LiTaOsSi (F$\bar{4}$3m, cubic) by mBEEF => ΔH$_f$ -0.49 eV per atom
Sn$_3$SSe$_2$Te$_3$ (P3m1, trigonal) by hybrid DFT (HSE06) (remark: doubtful: it includes the strain energy of another functional's geometry) => ΔH$_f$ -0.10 eV per atom
InAsO$_2$ (R$\bar{3}$m, rhombohedral) by hybrid DFT (HSE06) => ΔH$_f$ -0.99 eV per atom
Sc$_3$InB$_4$ (Pmmm, orthorhombic) by MACE-MPA-0 (machine-learned potential) (remark: doubtful: it relaxed to a cell whose proportions differ from the given one's by over 8%) => ΔH$_f$ -0.66 eV per atom
Y$_2$LaCu (P4mm, tetragonal) by DFT (r2SCAN) => ΔH$_f$ -0.05 eV per atom
LiSr$_2$O$_6$I (R$\bar{3}$, rhombohedral) by DFT (r2SCAN) => ΔH$_f$ -2.05 eV per atom
Ti$_5$Cr (P4/mmm, tetragonal) by DFT (r2SCAN) => ΔH$_f$ 0.12 eV per atom
Ti$_4$S$_2$Se$_5$Te (P3m1, trigonal) by rVV10 => ΔH$_f$ -1.12 eV per atom
TaIrGe (F-43m) by DFT (r2SCAN) => ΔH$_f$ -0.72 eV per atom
RuNiP (P$\bar{6}$2m, hexagonal) by OFR2 (remark: doubtful: it includes the strain energy of another functional's geometry) => ΔH$_f$ -0.46 eV per atom
TaIr$_3$ (P6$_3$/mmc, hexagonal) by DFT (PBEsol) => ΔH$_f$ -0.68 eV per atom
MgCu$_2$S$_2$ (R$\bar{3}$m, rhombohedral) by PET-OMAD-S (machine-learned potential) => ΔH$_f$ -0.63 eV per atom
YSn3Sb4 (Pm-3m) by AM05 => ΔH$_f$ -0.23 eV per atom
Ti$_2$Al$_5$Ag (Amm2, orthorhombic) by PET-OMat-S (machine-learned potential) => ΔH$_f$ -0.30 eV per atom
CuGaSn (P4/nmm, tetragonal) by DFT (PBEsol) => ΔH$_f$ -0.03 eV per atom
Ni$_3$Sb (P6$_3$/mmc, hexagonal) by DFT-LDA => ΔH$_f$ -0.19 eV per atom; vs measured: Ni3Sb (δ, Pmmn): formation enthalpy -75.3 kJ/mol, or -0.195 eV/atom